First-principles data

The (101) surface of Co2Pt3Cu [P4/mmm] (10.4 Å film) was studied in HSE12, where its density of states within about 0.2 eV of the Fermi energy equals 0.300 states/eV per atom, its spin polarization P close to the Fermi level equals -10.90 % and its largest atomic spin magnetic moment equals 2.518 μB.

Within GGA-PBEsol, the (0001) surface of VCo3 [R-3m] (8.0 Å film) (remark: doubtful) is found to have a density of states within about 0.2 eV of the Fermi energy of 0.828 states/eV per atom, a spin polarization P close to the Fermi level of -70.37 % and a largest atomic spin magnetic moment of 1.194 μB.

Within HSE, Au$_{2}$BiMg [P4/mmm, tetragonal] is found to have a density of states within about 0.2 eV of the Fermi energy of 0.295 states/eV per atom and an average band velocity magnitude at E$_{F}$ of 10.06 10⁵ m/s.

The (100) surface plane of Ga$_{2}$HfZr$_{2}$ [P4/mbm, tetragonal] (10.8 Å thin film) was studied in HSE, where its density of states within about 0.2 eV of the Fermi energy equals 0.873 states/eV per atom.

Within r²SCAN, the (110) surface plane of AuPt$_{3}$ [Pmmm, orthorhombic] (4.6 Å thin film) (remark: doubtful) is found to have a density of states within about 0.2 eV of the Fermi energy of 1.551 states/eV per atom.

The (110) surface plane of Fe$_{2}$GeSi [P4/mmm, tetragonal] (3.9 Å thin film) was studied in r²SCAN, where its density of states within about 0.2 eV of the Fermi energy equals 0.676 states/eV per atom, its spin polarization P close to the Fermi level equals -37.45 % and its largest atomic spin magnetic moment equals 2.675 μB.

Within r²SCAN, the (11-20) surface plane of Ba$_{3}$NSn [P6$_{3}$/mmc, hexagonal] (15.1 Å thin film) is found to have a density of states within about 0.2 eV of the Fermi energy of 0.882 states/eV per atom.

The (100) surface of LaPdGe2Si [I4mm] (8.9 Å film) was studied in rev-vdW-DF2, where its density of states within about 0.2 eV of the Fermi energy equals 0.358 states/eV per atom.

A (110)-oriented film of NbTi (≈14-Å-thick layer) was studied in GGA-PBEsol, where its density of states within about 0.2 eV of the Fermi energy equals 1.715 states/eV per atom.

Al$_{2}$CuGaHf$_{3}$Rh$_{2}$ [Amm2, orthorhombic] was studied in r²SCAN+SOC, where its density of states within about 0.2 eV of the Fermi energy equals 0.237 states/eV per atom.

Within DFT-LDA, the (001) surface plane of Al$_{12}$Ti [Im-3, cubic] (11.4 Å thin film) is found to have a density of states within about 0.2 eV of the Fermi energy of 0.507 states/eV per atom.

The (100) surface plane of CoFeHfSi$_{2}$ [I-4m2, tetragonal] (5.6 Å thin film) was studied in HSE, where its density of states within about 0.2 eV of the Fermi energy equals 0.317 states/eV per atom.

The (100) surface plane of Fe$_{2}$Ge$_{2}$Yb [I4/mmm, tetragonal] (3.9 Å thin film) was studied in HSE, where its density of states within about 0.2 eV of the Fermi energy equals 0.418 states/eV per atom and its spin polarization P close to the Fermi level equals 25.89 %.

Within r²SCAN, the (110) surface plane of AlSc$_{2}$Zn [P4/mmm, tetragonal] (4.7 Å thin film) is found to have a density of states within about 0.2 eV of the Fermi energy of 1.233 states/eV per atom.

Within r²SCAN, a (001)-oriented film of CoFeNi (~11 Å thick, indexed on the ordered crystal's axes, outermost Fe replaced by Mn) is found to have a density of states within about 0.2 eV of the Fermi energy of 0.857 states/eV per atom and a largest atomic spin magnetic moment of 3.944 μB.

Hf3Zn2 [P4/mmm] was studied in HSE, where its density of states within about 0.2 eV of the Fermi energy equals 0.426 states/eV per atom.

The (110) surface of MgNi2H3 [Cmce] (8.0 Å film) was studied in GGA-PBEsol, where its density of states within about 0.2 eV of the Fermi energy equals 0.301 states/eV per atom.

A (001)-oriented film of Nb$_{2}$Ru (≈10-Å-thick layer) was studied in HSE, where its density of states within about 0.2 eV of the Fermi energy equals 1.188 states/eV per atom.

The (010) surface plane of FeGa$_{3}$Mg$_{2}$ [Cmcm, orthorhombic] (8.5 Å thin film) was studied in r²SCAN, where its density of states within about 0.2 eV of the Fermi energy equals 0.435 states/eV per atom and its largest atomic spin magnetic moment equals 2.751 μB.

CoTi2S4 [C2/m] was studied in r²SCAN+rVV10, where its density of states within about 0.2 eV of the Fermi energy equals 0.582 states/eV per atom.

Within HSE, the (100) surface plane of eta-AuSn$_{4}$ [Ccce, orthorhombic] (13.1 Å thin film) (remark: doubtful: the k-mesh, or the interpolation on it, may be too coarse) is found to have a density of states within about 0.2 eV of the Fermi energy of 0.446 states/eV per atom.

Within MS1, the (11-20) surface of InSn2Te3 [P-3m1] (6.6 Å film) (remark: doubtful) is found to have a density of states within about 0.2 eV of the Fermi energy of 0.326 states/eV per atom.

The (100) surface plane of CrMoW [P4/nmm, tetragonal] (4.6 Å thin film) was studied in HSE (remark: doubtful), where its density of states within about 0.2 eV of the Fermi energy equals 0.744 states/eV per atom.

The (100) surface of Ba2In3Bi2 [C2/m] (17.3 Å film) was studied in optB88-vdW, where its density of states within about 0.2 eV of the Fermi energy equals 0.515 states/eV per atom.